Computed values

| compound | system | theory | remark | result |
|---|---|---|---|---|
| clean Si(100)-p(2×2) with buckled dimers | one impact of a neutral 25 eV H atom, incidence: normal, aim offset: 0.1 Å from the highest Si, impact parameters: 0.10 Å (Si, top) and 1.82 Å (Si, 1.4 Å below top), slab: 0 K, depth origin: highest host atom (negative = above) | r2SCAN molecular dynamics | the pseudopotentials make the closest collision's repulsion too low; one trajectory, not a mean | net potential-energy increase ΔE_p after 0.1 fs -0.13 eV; net potential-energy increase ΔE_p after 1 fs -0.56 eV; net potential-energy increase ΔE_p after 1.9 fs -2.28 eV; net potential-energy increase ΔE_p after 2.8 fs -1.51 eV; net potential-energy increase ΔE_p after 3.9 fs 23.76 eV; net potential-energy increase ΔE_p after 4.4 fs 12.75 eV |
| adsorbate-free Pt(111) | one impact of a neutral 6.8 eV Xe atom, impact at 30° to the surface normal on a slab at 0 K, incoming line at perpendicular distances of 0.85 and 1.93 Å from two uppermost Pt atoms, depth positive below the highest host atom and negative above | r2SCAN molecular dynamics | one trajectory, not a mean | net potential-energy increase ΔE_p after 160.5 fs 2.68 eV; net potential-energy increase ΔE_p after 196.5 fs 2.42 eV; net potential-energy increase ΔE_p after 232.5 fs 2.85 eV; net potential-energy increase ΔE_p after 268.5 fs 2.68 eV; net potential-energy increase ΔE_p after 304.5 fs 2.24 eV; net potential-energy increase ΔE_p after 346.5 fs 1.59 eV |